## CdBeSe2 (space group Pna2_1)
r2SCAN+rVV10 results
density: 5.28 g/cm³
energy above competing phases: 20 meV/atom
cohesive energy: 3.47 eV/atom

## Sc3CAs (space group Cmcm)
r2SCAN+rVV10 results
density: 4.29 g/cm³
energy above competing phases: -27 meV/atom
cohesive energy: 5.72 eV/atom
states at Fermi level: 0.52 per eV per atom

## ordered AgIn0.5Ga0.5Te2 (space group I-4)
r²SCAN results
density: 5.84 g/cm³
energy above competing phases: 2 meV/atom
cohesive energy: 2.86 eV/atom

## La3Al2Sn2 (space group Immm)
r2SCAN+rVV10 results
density: 5.82 g/cm³
energy above competing phases: 1 meV/atom
cohesive energy: 4.65 eV/atom
states at Fermi level: 0.40 per eV per atom

## Sc4ZrO (space group R-3m)
r²SCAN results
density: 4.01 g/cm³
energy above competing phases: 37 meV/atom
cohesive energy: 5.15 eV/atom
states at Fermi level: 0.74 per eV per atom

## LiYMgTeO6 (space group P21), no spin
r²SCAN results
density: 5.06 g/cm³
cohesive energy: 5.13 eV/atom

## Cu6CrO8 (space group Fm-3m)
r2SCAN+U results
density: 5.07 g/cm³
energy above competing phases: 118 meV/atom

## ZnIn3AsSe4 (space group P1)
r2SCAN+rVV10 results
density: 5.42 g/cm³
energy above competing phases: 6 meV/atom
cohesive energy: 3.26 eV/atom

## Zr3NbO (space group P4/mbm)
r²SCAN results
density: 7.08 g/cm³
cohesive energy: 6.41 eV/atom
states at Fermi level: 0.719 per eV per atom

## ThRe2Al2B (space group P4/mmm)
r²SCAN results
density: 10.98 g/cm³
energy above competing phases: -19 meV/atom
cohesive energy: 6.18 eV/atom
states at Fermi level: 0.46 per eV per atom

## Li3LaAs2 (space group P-3m1)
r2SCAN+rVV10 results
density: 4.49 g/cm³
energy above competing phases: -22 meV/atom
cohesive energy: 3.71 eV/atom

## Ba3RuO7 (space group P4/mbm)
r²SCAN results
density: 6.04 g/cm³
energy above competing phases: 136 meV/atom
cohesive energy: 4.95 eV/atom
states at Fermi level: 0.18 per eV per atom

## ScAsO3 (space group R3m)
r²SCAN results
density: 3.84 g/cm³
energy above competing phases: 29 meV/atom
cohesive energy: 5.62 eV/atom

## BaZnO2 (barium zincate) (space group P3_121)
r2SCAN+rVV10 results
density: 5.86 g/cm³
energy above competing phases: 7 meV/atom
cohesive energy: 4.69 eV/atom

## LiMgIn (space group P6_3/mmc)
r²SCAN results
density: 3.99 g/cm³
energy above competing phases: 19 meV/atom
cohesive energy: 2.15 eV/atom
states at Fermi level: 0.31 per eV per atom

## Sc4SbTe3 (space group Cmmm)
r2SCAN+rVV10 results
density: 5.63 g/cm³
energy above competing phases: 49 meV/atom
cohesive energy: 4.67 eV/atom
states at Fermi level: 0.61 per eV per atom

## HgIn4P4S (space group Cm)
r2SCAN+rVV10 results
density: 5.31 g/cm³
energy above competing phases: 20 meV/atom
cohesive energy: 3.20 eV/atom

## Mg2Co3Si (space group R-3m)
r²SCAN results
density: 5.31 g/cm³
energy above competing phases: -32 meV/atom
cohesive energy: 3.90 eV/atom
states at Fermi level: 0.55 per eV per atom

## Zr3Bi (space group I-4)
r²SCAN results
density: 8.29 g/cm³
energy above competing phases: -11 meV/atom
cohesive energy: 5.15 eV/atom
states at Fermi level: 0.59 per eV per atom

## Li2PdH2 (space group I4/mmm)
r²SCAN results
density: 4.14 g/cm³
energy above competing phases: -27 meV/atom
cohesive energy: 2.85 eV/atom
states at Fermi level: 0.07 per eV per atom

## ordered ScSe0.2S0.8 (space group R-3m)
r²SCAN results
density: 3.94 g/cm³
energy above competing phases: 33 meV/atom
cohesive energy: 5.50 eV/atom
states at Fermi level: 0.59 per eV per atom

## LiBa3Ir2O9 (space group P63/mmc)
r²SCAN results
density: 7.58 g/cm³
energy above competing phases: -28 meV/atom
cohesive energy: 5.17 eV/atom

## CaTiGe2O6 (space group P-1), treated as non-magnetic
r²SCAN results
density: 4.01 g/cm³
cohesive energy: 5.67 eV/atom

## Bi2Ga2Te5 (space group P-3m1)
r2SCAN+rVV10 results
density: 7.24 g/cm³
energy above competing phases: 134 meV/atom
cohesive energy: 2.81 eV/atom
states at Fermi level: 0.36 per eV per atom

## ScMo2O6 (space group P42/mnm), no spin
r²SCAN results
density: 5.45 g/cm³
cohesive energy: 6.10 eV/atom
states at Fermi level: 0.286 per eV per atom

## Sc3SbTe3 (space group Pm-3m)
r²SCAN results
density: 5.34 g/cm³
energy above competing phases: 110 meV/atom
cohesive energy: 4.30 eV/atom
states at Fermi level: 0.20 per eV per atom

## Sb3SeS3 (space group P-1)
r2SCAN+rVV10 results
density: 4.64 g/cm³
energy above competing phases: 97 meV/atom
cohesive energy: 3.10 eV/atom
states at Fermi level: 0.16 per eV per atom

## Sc3SbSe2 (space group C2/c)
GGA-PBEsol results
density: 5.41 g/cm³
energy above competing phases: 37 meV/atom
states at Fermi level: 0.50 per eV per atom

## La2(CN2)NCl (space group Cmmm)
r2SCAN+rVV10 results
density: 4.84 g/cm³
energy above competing phases: -95 meV/atom
cohesive energy: 6.20 eV/atom

## K2HgSnTe4 (space group I-42m)
r²SCAN results
density: 5.36 g/cm³
energy above competing phases: -15 meV/atom
cohesive energy: 2.51 eV/atom

## B2 ScPt (space group Pm-3m)
GGA-PBEsol results
density: 11.51 g/cm³
energy above competing phases: 7 meV/atom
states at Fermi level: 0.63 per eV per atom

## ordered Cd0.8Zn0.2O (space group I-4)
r²SCAN results
density: 6.47 g/cm³
energy above competing phases: 81 meV/atom
cohesive energy: 3.25 eV/atom